Simulation summary

According to PBEsol, CaCu4In in No. 216 (-0.75% uniaxial deformation along [001]) has a mean atomic volume of 15.1 Å^3/atom. According to HISS, LaIr2B2 in Fddd has a mean atomic volume of 15.1 Å^3/atom.